Crystal, Space group, System, Method, Surface energy [J/m²]
Zr6CuBi2 (10-10), P-62m, "outermost layer Zr, subsurface Bi", r2SCAN meta-GGA, 1.4
Sn2Te3 (102), Pnma, "outermost layer Sn, subsurface Te", r²SCAN+rVV10, 0.3
Y2CSe (10-14), R-3m, "outermost layer Y, subsurface CSe", r2SCAN meta-GGA, 0.8
Ba3P4 (100), Fdd2, "outermost layer P, subsurface P and Ba", r²SCAN+rVV10, 0.6
UTeS (100), Pnma, "outermost layer U, subsurface S", r2SCAN meta-GGA, 0.7
Sm2Zn6Ge3, P-62m, "(10-10) surface, ending in half a plane of Zn2Ge over Zn", r2SCAN meta-GGA, 1.3
LuMoO4Br (001), P-1, "outermost layer O, subsurface Br and Mo", r2SCAN meta-GGA, 0.5
ScCoSi (101), Pnma, "outermost layer ScSi, subsurface Sc", r2SCAN meta-GGA, 1.6
SrCaTi2O6 (010), Pmc2_1, "outermost layer 2 O, subsurface O", r2SCAN meta-GGA, 1.1
FeGe2, Fm-3m, "(110) surface, ending in half a plane of FeGe2 over FeGe2", r2SCAN meta-GGA, 0.8
NaAlI4 (010), Pnma, "outermost layer a half layer of I, subsurface NaAlI2", r²SCAN+rVV10, 0.1
Ba2SnSbSe5, Cmc21, "(100) surface, ending in Ba2SnSbSe5 over Ba2SnSbSe5", r²SCAN+rVV10, 0.5
LaGaOSe2, Pca21, "(100) surface, ending in half a plane of La2Se2 over Se", r2SCAN meta-GGA, 0.6
rorisite (CaClF), -, "(113)-oriented surface, outermost layer Cl, subsurface Ca", r2SCAN meta-GGA, 0.5
K3BS3 (10-1), P2_1/c, "outermost layer K, subsurface KS", r²SCAN+rVV10, 0.4
FeCrF5, P-1, "(1-13) surface, ending in F over FeCrF3", r²SCAN+U, 0.7